With DFT-r2SCAN, we obtain for Ba2HgO2Cl2 (space group Cmce) a magnetic moment of 0.00 μ_B/atom.
With r2SCAN+rVV10, we obtain for Ta2MoSn (space group Fm-3m) a magnetic moment of 0.00 μ_B/atom.
Calculations on RbSnBrCl2 (space group Pnma) with r2SCAN+rVV10 yield a magnetic moment of 0.00 μ_B/atom.
Calculations on Ta2AsSe2 (space group R3m) with r2SCAN+D4 yield a magnetic moment of 0.00 μ_B/atom.
With DFT-r2SCAN, we obtain for NbAsS2 (space group R-3m) a magnetic moment of 0.00 μ_B/atom.
With DFT-r2SCAN, we obtain for AcPtSi (space group I41md) a magnetic moment of 0.00 μ_B/atom.
With DFT-r2SCAN, we obtain for RbGaF4 (space group Pmmn) a magnetic moment of 0.00 μ_B/atom.
With DFT-r2SCAN, we obtain for CuIn (space group P6/mmm) a magnetic moment of 0.00 μ_B/atom.
With DFT-r2SCAN, we obtain for NiRhIr2 (space group P4mm) a magnetic moment of 0.16 μ_B/atom.
With DFT-r2SCAN, we obtain for BaLaGaO4 (space group P212121) a magnetic moment of 0.00 μ_B/atom.
With DFT-r2SCAN, we obtain for Zr2PbC MAX phase a magnetic moment of 0.00 μ_B/atom.
With DFT-r2SCAN, we obtain for BiTh2N2 (space group I4/mmm) a magnetic moment of 0.00 μ_B/atom.
With DFT-PBE, we obtain for BaLa3Sb2 (space group P4/nmm) a magnetic moment of 0.00 μ_B/atom.
With optB86b-vdW, we obtain for BiSbBr6 (space group P312) a magnetic moment of 0.00 μ_B/atom.
Calculations on SrFe2P2 (space group I4/mmm) with DFT-r2SCAN yield a magnetic moment of 0.00 μ_B/atom.
Calculations on Sc2CBr2 (space group P-3m1) with optB86b-vdW yield a magnetic moment of 0.00 μ_B/atom.
With DFT-r2SCAN, we obtain for Hf2Ge3Sb (space group Cmcm) a magnetic moment of 0.00 μ_B/atom.
With r2SCAN+rVV10, we obtain for cristobalite-type BAsO4 (space group I-4) a magnetic moment of 0.00 μ_B/atom.
With DFT-r2SCAN, we obtain for UMg2Rh2 (space group I4/mmm) a magnetic moment of 0.42 μ_B/atom.
With DFT-r2SCAN, we obtain for IrPS (space group Pca2_1) a magnetic moment of 0.00 μ_B/atom.
With DFT-r2SCAN, we obtain for Ca3Al2As4 (space group C2/c) a magnetic moment of 0.00 μ_B/atom.
With DFT-r2SCAN, we obtain for CePdBi2 (space group P4/nmm) a magnetic moment of 0.00 μ_B/atom.
Calculations on Ca2PtAu (space group Fm-3m) with DFT-r2SCAN yield a magnetic moment of 0.00 μ_B/atom.
Calculations on gamma-sodium aluminate with DFT-r2SCAN yield a magnetic moment of 0.00 μ_B/atom.